Calculated properties

* OH-terminated amorphous SiO2 (4.1 OH nm⁻²), reaction O-H* + HfCl4 → O-HfCl3* + HCl at a full inhibitor layer of 2,2,6,6-tetramethyl-3,5-heptanedione (enol) (bound by Hthd + OH* → C11H19O2* + H2O; 1.4 per nm²), less one molecule per cell,, cell footprint 1.45 nm², gas pressure set to 10 Pa: transition-state theory on HSE06-D3(BJ)//r2SCAN+rVV10 (remark: not checked against measurements; one patch of a glass that a learned potential made; the slab has a lower form; with estimated vibrations) log10(r_net / s⁻¹) per site at 150 °C, competing reactions neglected 4.2, log10(r_net / s⁻¹) per site at 250 °C, competing reactions neglected 4.1, log10(r_net / s⁻¹) per site at 350 °C, competing reactions neglected 4.1